First-principles data

Calculations on the barium samarium indium selenide Ba2SmInSe5 (Cmc21) with r²SCAN+rVV10 yield a number of 5p electrons per barium atom in filled states of 6.0, a band center ε_5p − E_VBM of occupied Ba states of -12.17 eV, a number of 5d electrons per samarium atom in filled states of 1.9, a number of 5s electrons per indium atom in filled states of 1.0, a band center ε_5s − E_VBM of occupied In states of -5.86 eV and a number of 5p electrons per indium atom in filled states of 1.6.